Calculated properties

Q: What does r2SCAN give for BiAlSe3 [Ama2]?
A: The index of refraction for a-polarized light is 2.944, the refractive index n_b (E ∥ b) is 2.447 and the refractive index n_c (E ∥ c) is 2.831.

Task: estimate the r²SCAN and r²SCAN+rVV10 result for Tl2HgSiSe4 [I-42m].
Answer: ordinary index of refraction n_o (E ⊥ c) 2.874 and refractive index n_c (E ∥ c) 3.064

Q: What does r2SCAN give for LiNbO2 [#160]?
A: The ordinary index of refraction n_o (E ⊥ c) is 3.226 and the refractive index n_c (E ∥ c) is 1.914.

Task: estimate the r²SCAN and r²SCAN+rVV10 result for W2MoSe2S4 [#156].
Answer: ordinary index of refraction n_o (E ⊥ c) 3.716 and refractive index n_c (E ∥ c) 2.259

Task: estimate the r2SCAN result for CaZr(AsO4)2 [#119].
Answer: ordinary index of refraction n_o (E ⊥ c) 1.852 and refractive index n_c (E ∥ c) 2.011

Task: estimate the r2SCAN result for PbSnTe2 [#160].
Answer: ordinary index of refraction n_o (E ⊥ c) 4.332 and refractive index n_c (E ∥ c) 4.713

Task: estimate the r2SCAN result for LaY3V4O16 [C222].
Answer: index of refraction for a-polarized light 2.115, refractive index n_b (E ∥ b) 1.922 and refractive index n_c (E ∥ c) 1.924

Q: What does r2SCAN give for InAlS3 [#36]?
A: The index of refraction for a-polarized light is 2.468, the refractive index n_b (E ∥ b) is 2.226 and the refractive index n_c (E ∥ c) is 2.633.